When Bi$_4$AuAgK$_4$Cs$_6$ [C2/m, #12] is calculated with DFT (r2SCAN), the ρ is 4.984 g/cm^3, the average nearest-neighbour interatomic distance is 3.385 Å, the a-axis lattice constant is 20.36 Å, the unit-cell edge length b is 6.342 Å, the lattice parameter c is 10.99 Å and the lattice angle β of the conventional cell is 100.3 degrees. When TlNaKPO$_4$ [I-4, #82] is calculated with hybrid DFT (HSE06), the ρ is 4.615 g/cm^3, the average nearest-neighbour interatomic distance is 1.967 Å, the a-axis lattice constant is 5.929 Å, the lattice parameter c is 7.399 Å, the average bond length from Na to its 4 closest atoms is 2.264 Å and the average bond length from K to its 4 closest atoms is 2.661 Å. When titanium digermanide [P6$_2$22, #180] is calculated with DFT (r2SCAN), the ρ is 6.773 g/cm^3, the average nearest-neighbour interatomic distance is 2.669 Å, the a-axis lattice constant is 4.916 Å, the lattice parameter c is 6.788 Å and the average bond length from Ge to its 10 closest atoms is 2.771 Å. Experiment gives TiGe2 (TiSi2 type, Fddd) a density of 6.69 g/cm³ (X-ray). When Ag$_8$Sc$_2$CaSr$_3$Ge$_6$ [Fmm2, #42] is calculated with DFT (r2SCAN), the ρ is 6.376 g/cm^3, the average nearest-neighbour interatomic distance is 2.776 Å, the a-axis lattice constant is 8.531 Å, the unit-cell edge length b is 8.603 Å, the lattice parameter c is 24.01 Å and the average bond length from Ca to its 12 closest atoms is 3.326 Å. When Te6As3P5 [Pm] is calculated with rev-vdW-DF2, the ρ is 5.621 g/cm^3, the average nearest-neighbour interatomic distance is 2.620 Å, the a-axis lattice constant is 6.754 Å, the unit-cell edge length b is 3.916 Å, the lattice parameter c is 13.01 Å and the lattice angle β of the conventional cell is 100.7 degrees. We ran rev-vdW-DF2 on Sb2STe2 [P2/m] and found that its ρ is 5.826 g/cm^3, its average nearest-neighbour interatomic distance is 2.843 Å, its a-axis lattice constant is 7.182 Å, its unit-cell edge length b is 4.179 Å, its lattice parameter c is 10.26 Å and its lattice angle β of the conventional cell is 100.8 degrees. We ran DFT (r2SCAN) on Zn$_4$AsP$_7$ [P1, #1] and found that its ρ is 3.824 g/cm^3, its average nearest-neighbour interatomic distance is 2.244 Å, its a-axis lattice constant is 5.045 Å, its unit-cell edge length b is 5.143 Å, its lattice parameter c is 9.259 Å and its average bond length from P to its 4 closest atoms is 2.294 Å. We ran DFT (r2SCAN) on In$_5$HfLu$_2$ [Cmmm, #65] and found that its ρ is 9.818 g/cm^3, its average nearest-neighbour interatomic distance is 3.126 Å, its a-axis lattice constant is 9.037 Å, its unit-cell edge length b is 9.118 Å, its lattice parameter c is 4.526 Å and its average bond length from Lu to its 12 closest atoms is 3.210 Å. We ran hybrid DFT (HSE06) on Cs4SeSO6 [P3m1] and found that its ρ is 4.119 g/cm^3, its average nearest-neighbour interatomic distance is 2.134 Å, its a-axis lattice constant is 6.575 Å, its lattice parameter c is 7.955 Å, its average bond length from S to its 3 closest atoms is 1.520 Å and its average bond length from Se to its 3 closest atoms is 1.690 Å. We ran DFT-PBEsol on Au3In [Pmmn] and found that its ρ is 16.36 g/cm^3, its average nearest-neighbour interatomic distance is 2.895 Å and its average bond length from In to its 12 closest atoms is 2.937 Å. When In$_5$Hf$_3$ [Cmmm, #65] is calculated with DFT (r2SCAN), the ρ is 10.62 g/cm^3, the average nearest-neighbour interatomic distance is 3.048 Å, the a-axis lattice constant is 8.788 Å, the unit-cell edge length b is 9.203 Å, the lattice parameter c is 4.292 Å and the average bond length from Hf to its 12 closest atoms is 3.129 Å. When TiBrClI [P2$_1$/m, #11] is calculated with rev-vdW-DF2, the ρ is 4.136 g/cm^3, the average nearest-neighbour interatomic distance is 2.539 Å, the a-axis lattice constant is 6.382 Å, the unit-cell edge length b is 5.929 Å, the lattice parameter c is 6.823 Å and the lattice angle β of the conventional cell is 115.5 degrees.